Calculated properties

r²SCAN predicts that substitutional yttrium on the lanthanum site (Y_{La}) in A-La₂O₃ (spin magnetic moments of 0 and 1 μB in charge states 0 and -1, respectively) (remark: one charge would lose its carrier to a band; from an extrapolated curve; such barriers missed their lab check, and real ones can be far lower) has an E_b,n (classical, CC diagram, q = 0 before capture) of 0.24 eV and a Marcus electron-capture barrier, q = 0 of 0.25 eV.
HSE06 gives Mg on Zn's site next to a vacancy of O in InGaZnO4 (P2/m) (with its cations ordered, on the O site with 3 In + 1 Zn neighbours at a mean 2.12 Å, net spin 0 μB at charge +2 and 1 μB at charge +1) (remark: one charge is never the lowest (negative U); the pair isn't bound at some charges; from an extrapolated curve; such barriers missed their lab check, and real ones can be far lower) an E_b,n (classical, CC diagram, q = +2 before capture) of 0.07 eV, a Marcus electron-capture barrier, q = +2 of 0.08 eV and a nonradiative hole capture barrier in the Marcus approximation, charge state +1 before capture of 0.72 eV.
r²SCAN gives the vacancy–hydrogen complex (V_{Ga}–Hᵢ) in alpha-GaN (spin magnetic moments of 2 and 1 μB in charge states 0 and -1, respectively) (remark: the spin is unsure; from an extrapolated curve; such barriers missed their lab check, and real ones can be far lower) an E_b,n (classical, CC diagram, q = 0 before capture) of 1.21 eV and a classical hole capture barrier at charge -1 from the configuration coordinate diagram of 0.20 eV.
r²SCAN gives substitutional strontium on the hafnium site (Sr_{Hf}) in monoclinic HfO₂ (P2₁/c, No. 14) (spin magnetic moments of 1 and 0 μB in charge states -1 and -2, respectively) (remark: one charge is never the lowest (negative U); such barriers missed their lab check, and real ones can be far lower) an E_b,n (classical, CC diagram, q = -1 before capture) of 0.99 eV.
DD-r2SCAN predicts that tellurium on a lattice site (Te_{Si}) in diamond cubic Si (spin magnetic moments of 1 and 0 μB in charge states +1 and 0, respectively) (remark: from an extrapolated curve; such barriers missed their lab check, and real ones can be far lower) has an E_b,n (classical, CC diagram, q = +1 before capture) of 0.73 eV.
HISS predicts that substitutional oxygen on the carbon site (O_{C}) in 4H-SiC (h configuration on the C sublattice, M(q = +2) = 0 μ_B, M(q = +1) = 1 μ_B) (remark: such barriers missed their lab check, and real ones can be far lower) has a classical hole capture barrier at charge +1 from the configuration coordinate diagram of 2.40 eV and a nonradiative hole capture barrier in the Marcus approximation, charge state +1 before capture of 1.02 eV.
r²SCAN predicts that interstitial Au in α-Al2O3 (R-3c) (net spin 1 μB at charge +2 and 0 μB at charge +1) (remark: the same atoms are lower as another defect; it has rearranged away from the named sites; such barriers missed their lab check, and real ones can be far lower) has an E_b,n (classical, CC diagram, q = +2 before capture) of 2.35 eV, a Marcus electron-capture barrier, q = +2 of 2.27 eV, a classical hole capture barrier at charge +1 from the configuration coordinate diagram of 0.32 eV and a nonradiative hole capture barrier in the Marcus approximation, charge state +1 before capture of 0.12 eV.
HSE06 gives interstitial hydrogen (Hᵢ) in β-Si₃N₄ (total magnetic moment 0 μB for q = +1 and 1 μB for q = 0, metastable configuration at q = +1) (remark: a lower electronic state was found; one charge is never the lowest (negative U); the carrier changes its orbital on the way; one vibration describes it poorly; from an extrapolated curve; such barriers missed their lab check, and real ones can be far lower) an E_b,n (classical, CC diagram, q = +1 before capture) of 0.10 eV, a Marcus electron-capture barrier, q = +1 of 0.14 eV and a nonradiative hole capture barrier in the Marcus approximation, charge state 0 before capture of 0.00 eV.
r²SCAN gives interstitial hydrogen (Hᵢ) in sinoite (Si₂N₂O) (spin magnetic moments of 0 and 1 μB in charge states +1 and 0, respectively) (remark: a lower electronic state was found; one charge is never the lowest (negative U); one vibration describes it poorly; such barriers missed their lab check, and real ones can be far lower) a classical hole capture barrier at charge 0 from the configuration coordinate diagram of 0.15 eV.
HSE06 gives W on Ga's site in beta-Ga2O3 (C2/m) (on the Ga site with 6 O neighbours at a mean 2.00 Å, net spin 2 μB at charge +1 and 3 μB at charge 0) (remark: the carrier changes its orbital on the way; the host also self-traps holes; from an extrapolated curve; such barriers missed their lab check, and real ones can be far lower) a classical hole capture barrier at charge 0 from the configuration coordinate diagram of 2.22 eV.
HISS gives an indium monovacancy (V_{In}) in bixbyite In₂O₃ (In site type: 6 × O at mean 2.18 Å, spin polarization 1 μB at q = -2 and 0 μB at q = -3, metastable minimum used for q = -2) (remark: one charge is never the lowest (negative U); such barriers missed their lab check, and real ones can be far lower) an E_b,n (classical, CC diagram, q = -2 before capture) of 0.00 eV and a Marcus electron-capture barrier, q = -2 of 0.00 eV.
HISS predicts that substitutional phosphorus on the oxygen site (P_{O}) in MgO (Fm-3m, No. 225) (spin magnetic moments of 1 and 2 μB in charge states +2 and +1, respectively) (remark: one charge is never the lowest (negative U); a lower electronic state was found; one vibration describes it poorly; such barriers missed their lab check, and real ones can be far lower) has an E_b,n (classical, CC diagram, q = +2 before capture) of 1.02 eV, a Marcus electron-capture barrier, q = +2 of 0.60 eV, a classical hole capture barrier at charge +1 from the configuration coordinate diagram of 0.04 eV and a nonradiative hole capture barrier in the Marcus approximation, charge state +1 before capture of 0.02 eV.
r²SCAN predicts that substitutional mercury on the zirconium site (Hg_{Zr}) in monoclinic ZrO₂ (P2₁/c, No. 14) (spin magnetic moments of 1 and 0 μB in charge states -1 and -2, respectively) (remark: one charge is never the lowest (negative U); such barriers missed their lab check, and real ones can be far lower) has an E_b,n (classical, CC diagram, q = -1 before capture) of 1.58 eV and a Marcus electron-capture barrier, q = -1 of 2.24 eV.
r²SCAN predicts that substitutional cobalt on the hafnium site (Co_{Hf}) in ordered Hf₀.₅Zr₀.₅O₂ (Pc, No. 7) (spin magnetic moments of 3 and 2 μB in charge states -2 and -3, respectively) (remark: a real capture probably passes through an excited state; from an extrapolated curve; such barriers missed their lab check, and real ones can be far lower) has an E_b,n (classical, CC diagram, q = -2 before capture) of 0.16 eV and a Marcus electron-capture barrier, q = -2 of 0.17 eV.
DD-r2SCAN gives substitutional titanium on the germanium site (Ti_{Ge}) in tetragonal GeO₂ (spin magnetic moments of 0 and 1 μB in charge states 0 and -1, respectively) (remark: such barriers missed their lab check, and real ones can be far lower) an E_b,n (classical, CC diagram, q = 0 before capture) of 0.00 eV and a Marcus electron-capture barrier, q = 0 of 0.00 eV.
DD-r2SCAN predicts that an aluminum monovacancy (V_{Al}) in wurtzite AlN (spin magnetic moments of 2 and 3 μB in charge states +1 and 0, respectively) (remark: may be a broken-symmetry spin state; such barriers missed their lab check, and real ones can be far lower) has a classical hole capture barrier at charge 0 from the configuration coordinate diagram of 0.37 eV and a nonradiative hole capture barrier in the Marcus approximation, charge state 0 before capture of 0.52 eV.
HISS gives the tin–vacancy complex (Sn_{Si}–V_{O}) in alpha-quartz SiO₂ (P3₂21, No. 154) (spin magnetic moments of 0 and 1 μB in charge states 0 and -1, respectively) (remark: such barriers missed their lab check, and real ones can be far lower) an E_b,n (classical, CC diagram, q = 0 before capture) of 0.01 eV and a Marcus electron-capture barrier, q = 0 of 0.00 eV.